Calculated properties

At the DFT-r2SCAN level, Pt incorporated on the Au sublattice (site 2 of 3) in Au6Si in P4/mmm, tetragonal (on 1 of 24 sublattice sites) shows a substitutional energy of 0.3 eV. At the DFT-HSE06 level, Lu incorporated on the Y sublattice in Y2CuO4 in Cmce, orthorhombic (on 1 of 8 sublattice sites) shows a substitutional energy of 0.2 eV. According to DFT-r2SCAN, Al incorporated on the Sn sublattice (site 3 of 3) in Sn5BiSe6 in C2/m, monoclinic (on 1 of 20 sublattice sites) (remark: doubtful: the cells may differ in a second way, such as a distortion that only some of them made, so their differences needn't come from the stated change) has a substitutional energy of -0.4 eV. According to BEEF-vdW, Al substituting for Ge in V6IrGe in Pm-3 (1 in 4) has a substitutional energy of 0.3 eV. At the WC level, Pd substituting for Rh in RhIn2 in P4/mmm (1 in 8) (remark: doubtful: it includes the strain energy of another functional's geometry) shows a substitutional energy of 0.1 eV. At the MACE-MPA-0 (machine-learned potential) level, Zr incorporated on the Nb sublattice (3-fold site) in hexagonal perovskite Ba5Nb4O15 (on 1 of 4 sublattice sites) shows a substitutional energy of 0.2 eV. At the DFT-PBEsol level, Na incorporated on the W sublattice in hexagonal tungsten disilicide (on 1 of 9 sublattice sites) shows a substitutional energy of 3.2 eV. According to SG4, As incorporated on the Bi sublattice (site 1 of 3) in La6SbBi5 in C2/m, monoclinic (on 1 of 15 sublattice sites) (remark: doubtful: it includes the strain energy of another functional's geometry) has a substitutional energy of -0.7 eV. According to DFT-PBEsol, Ge incorporated on the Bi sublattice (8-fold site) in RuBi2O6 in C2/m, monoclinic (on 1 of 8 sublattice sites) has a substitutional energy of -0.2 eV. According to DFT-HSE06, H incorporated on the O sublattice (site 1 of 6) in TaNbO5 in C2, monoclinic (on 1 of 20 sublattice sites) (remark: doubtful: it includes the strain energy of another functional's geometry) has a substitutional energy of 4.8 eV. According to DFT-r2SCAN, As substituting for Mg in MgGeP2 in I-42d (1 in 8) (remark: doubtful) has a substitutional energy of 3.3 eV. According to PET-OMat-S (machine-learned potential), Cd substituting for Au in TmNi4Au in F-43m (1 in 4) has a substitutional energy of 0.2 eV. At the r2SCAN+SOC level, Sr incorporated on the Ba sublattice (12-fold site) in tI32-BaGe3 (on 1 of 8 sublattice sites) (remark: doubtful: it includes the strain energy of another functional's geometry) shows a substitutional energy of 0.2 eV. According to DFT-PBEsol, P incorporated on the Te sublattice (site 1 of 2) in ordered AgGaS0.5Te1.5 in C2, monoclinic (on 1 of 12 sublattice sites) has a substitutional energy of 0.9 eV. According to DFT-PBEsol, Bi incorporated on the Sb sublattice in In3Ga3As5Sb in Pmm2, orthorhombic (on 1 of 4 sublattice sites) has a substitutional energy of 0.4 eV. According to DFT-PBEsol, Bi incorporated on the Ti sublattice (site 2 of 2) in La4Ti3O12 in R-3, rhombohedral (on 1 of 6 sublattice sites) (remark: doubtful: two programs disagree under PBEsol) has a substitutional energy of 8.1 eV.